Calculated properties

formula & space group & method & bulk modulus [GPa] \\
\hline
TiTa5C4 & C2/m & r²SCAN & 264 \\
LaPt$_{2}$AlSi & P4/nmm, #129 & r²SCAN & 141 \\
Tl$_{2}$Ni(SeO$_{4}$)$_{2}$·6H$_{2}$O & P2$_{1}$/c, #14 & r2SCAN+U & 28 \\
HfPdP & P$\bar{6}$2m, #189 & r²SCAN & 174 \\
RuRhPt$_{6}$ & C2/m, #12 & r²SCAN & 259 \\
TiRuSi & Pnma, #62 & r²SCAN & 202 \\
LaMg$_{4}$Ag & P$\bar{6}$2m, #189 & r²SCAN & 46 \\
Mg$_{3}$RhAu$_{2}$In$_{3}$ & P$\bar{6}$2m, #189 & r²SCAN & 83 \\